{"formula": "ZrCo5", "sg": "P6/mmm", "xc": "PBEsol+SOC", "magnetic moment [μB per atom]": 1.0}
{"formula": "tetragonal MoCo2Pt", "sg": "I4/mmm, no. 139", "case": "P = 5 GPa", "xc": "DFT-LDA", "magnetic moment [μB per atom]": 0.0}